Simulation summary

Calculations on Na on Sr's site in SrSeO3 (space group P21/m) with r²SCAN with HSE06 band edges (remark: further charges may be stable) yield an acceptor ionization energy (-/0) of 0.83 eV and a (-/0) thermodynamic transition level below the conduction band edge of 4.32 eV.
With r²SCAN with HSE06 band edges, we obtain for lanthanum replacing calcium in alpha-CaAlF₅ (space group C2/c, no. 15) (remark: further charges may be stable) a (-/+) thermodynamic transition level above the valence band edge of 8.53 eV and a (-/+) thermodynamic transition level below the conduction band edge of 1.10 eV.
Calculations on arsenic replacing sulfur in YPS (space group Pnma, no. 62) (site 4c at 0.49 0.25 0.69) with DFT-HSE06 yield a (0/+) thermodynamic transition level above the valence band edge of 0.14 eV, a donor ionization energy (0/+) of 0.76 eV, an acceptor ionization energy (-/0) of 0.55 eV and a (-/0) thermodynamic transition level below the conduction band edge of 0.35 eV.
With DFT-HSE06, we obtain for Ni on In's site in InAl7N8 (space group Cm) a (0/+) thermodynamic transition level above the valence band edge of 0.16 eV, a donor ionization energy (0/+) of 4.39 eV, an acceptor ionization energy (-/0) of 2.27 eV and a (-/0) thermodynamic transition level below the conduction band edge of 2.28 eV.
Calculations on carbon replacing oxygen in palmierite-type Sr₃(PO₄)₂ (site 6c at 0 0 0.33) with r²SCAN with HSE06 band edges (remark: further charges may be stable) yield a (2+/4+) thermodynamic transition level above the valence band edge of 1.98 eV, a (2+/4+) thermodynamic transition level below the conduction band edge of 5.46 eV, a (+/2+) thermodynamic transition level above the valence band edge of 2.04 eV, a (+/2+) thermodynamic transition level below the conduction band edge of 5.40 eV, a (0/+) thermodynamic transition level above the valence band edge of 3.04 eV and a donor ionization energy (0/+) of 4.40 eV.
Calculations on chlorine replacing selenium in CsTeSe₃ (space group P2₁/c, no. 14) (site 4e at 0.35 0.01 0.71) with DD-RSH-CAM (remark: further charges may be stable) yield a (-/+) thermodynamic transition level above the valence band edge of 0.51 eV and a (-/+) thermodynamic transition level below the conduction band edge of 0.98 eV.
With DFT-HSE06, we obtain for interstitial Se in defect chalcopyrite ZnGa2Se4 (space group I-4) a (0/2+) thermodynamic transition level above the valence band edge of 0.70 eV and a (0/2+) thermodynamic transition level below the conduction band edge of 1.82 eV.
Calculations on a defect pair of carbon at an interstitial site and tellurium on a lattice site in diamond cubic Si with DFT-HSE06 (remark: the host may rearrange around Te_Si–C_i(+1)) yield a (+/2+) thermodynamic transition level above the valence band edge of 0.37 eV and a (+/2+) thermodynamic transition level below the conduction band edge of 0.78 eV.
Calculations on a zinc-on-selenium antisite in Zn₃BeSe₄ (space group I4̄2m, no. 121) with r²SCAN with HSE06 band edges yield a (+/2+) thermodynamic transition level above the valence band edge of 1.32 eV, a (+/2+) thermodynamic transition level below the conduction band edge of 1.66 eV, a (0/+) thermodynamic transition level above the valence band edge of 1.57 eV, a donor ionization energy (0/+) of 1.40 eV, an acceptor ionization energy (-/0) of 2.18 eV and a (-/0) thermodynamic transition level below the conduction band edge of 0.80 eV.
With DFT-HSE06, we obtain for chlorine replacing sulfur in chalcopyrite AgAlS₂ (remark: further charges may be stable) a (-/+) thermodynamic transition level above the valence band edge of 3.04 eV and a (-/+) thermodynamic transition level below the conduction band edge of 0.11 eV.
With DFT-HSE06, we obtain for a calcium monovacancy in CaSe₂O₅ (space group Pbca, no. 61) a (2-/0) thermodynamic transition level above the valence band edge of 1.44 eV and a (2-/0) thermodynamic transition level below the conduction band edge of 3.46 eV.
Calculations on germanium replacing arsenic in Sr₃Si₂As₄ (space group C2/c, no. 15) (site 8f at 0.25 0.2 0.28) with DFT-HSE06 (remark: further charges may be stable) yield an acceptor ionization energy (-/0) of 0.75 eV and a (-/0) thermodynamic transition level below the conduction band edge of 0.74 eV.
Calculations on hydrogen at an interstitial site in BaAs₂O₆ (space group C2/c, no. 15) with r²SCAN with HSE06 band edges yield a (-/+) thermodynamic transition level above the valence band edge of 3.39 eV and a (-/+) thermodynamic transition level below the conduction band edge of 1.61 eV.
With r²SCAN+rVV10 with HSE06 band edges, we obtain for a tin-on-silver antisite in Ag₂SnTe₂Se (space group Cmc2₁, no. 36) (remark: further charges may be stable) a (-/+) thermodynamic transition level above the valence band edge of 0.52 eV and a (-/+) thermodynamic transition level below the conduction band edge of 0.02 eV.
Calculations on carbon replacing nitrogen in wurtzite AlN (space group P6₃mc, no. 186) with DFT-HSE06 (remark: C_N(+5) may not be converged; C_N(+4) may not be converged) yield a (4+/5+) thermodynamic transition level above the valence band edge of 0.11 eV and a (4+/5+) thermodynamic transition level below the conduction band edge of 5.49 eV.
Calculations on Ga on Mg's site in MgGa2O4 (space group P4122) with r²SCAN with HSE06 band edges (remark: further charges may be stable) yield a (0/+) thermodynamic transition level above the valence band edge of 4.71 eV and a donor ionization energy (0/+) of 0.04 eV.
Calculations on lithium replacing zinc in CuZn₂AlS₄ (space group I4̄2m, no. 121) with DFT-HSE06 (remark: further charges may be stable) yield an acceptor ionization energy (-/0) of 0.34 eV and a (-/0) thermodynamic transition level below the conduction band edge of 2.75 eV.
Calculations on Sb on Te's site in Bi2Te2O5(TeO3)2 (space group P21/c) (site 4e at 0.18 0.64 0.07) with DFT-HSE06 yield a (-/+) thermodynamic transition level above the valence band edge of 1.73 eV and a (-/+) thermodynamic transition level below the conduction band edge of 2.33 eV.
Calculations on selenium replacing iodine in ScI₃ (space group R3̄, no. 148) with r²SCAN+rVV10 with HSE06 band edges yield a (0/+) thermodynamic transition level above the valence band edge of 0.49 eV, a donor ionization energy (0/+) of 2.55 eV, an acceptor ionization energy (-/0) of 0.89 eV and a (-/0) thermodynamic transition level below the conduction band edge of 2.15 eV.
Calculations on a carbon monovacancy in Cs₂C₂O₄ (space group P2₁/c, no. 14) (site 4e at 0.33 0.61 0.67) with DFT-HSE06 (remark: further charges may be stable) yield a (0/+) thermodynamic transition level above the valence band edge of 1.04 eV, a donor ionization energy (0/+) of 4.87 eV, an acceptor ionization energy (-/0) of 2.80 eV, a (-/0) thermodynamic transition level below the conduction band edge of 3.11 eV, a (2-/-) thermodynamic transition level above the valence band edge of 4.53 eV and a (2-/-) thermodynamic transition level below the conduction band edge of 1.38 eV.
With r²SCAN with HSE06 band edges, we obtain for Cu on Be's site in wurtzite BeO (space group P63mc) a (+/2+) thermodynamic transition level above the valence band edge of 0.30 eV, a (+/2+) thermodynamic transition level below the conduction band edge of 9.27 eV, a (0/+) thermodynamic transition level above the valence band edge of 1.72 eV, a donor ionization energy (0/+) of 7.86 eV, an acceptor ionization energy (-/0) of 4.15 eV and a (-/0) thermodynamic transition level below the conduction band edge of 5.42 eV.
With DFT-r2SCAN, we obtain for Cu on Ga's site next to Se on As's site in zinc-blende GaAs (space group F-43m) an acceptor ionization energy (-/0) of 0.19 eV.
Calculations on interstitial H in Bi(BF4)3 (space group P63/m) with DFT-HSE06 yield a (-/+) thermodynamic transition level above the valence band edge of 5.59 eV and a (-/+) thermodynamic transition level below the conduction band edge of 2.36 eV.
With r²SCAN with HSE06 band edges, we obtain for sulfur replacing fluorine in alpha-GaF₃ (remark: further charges may be stable) a (+/3+) thermodynamic transition level above the valence band edge of 2.60 eV, a (+/3+) thermodynamic transition level below the conduction band edge of 5.15 eV, a (0/+) thermodynamic transition level above the valence band edge of 3.71 eV, a donor ionization energy (0/+) of 4.04 eV, an acceptor ionization energy (-/0) of 5.62 eV and a (-/0) thermodynamic transition level below the conduction band edge of 2.13 eV.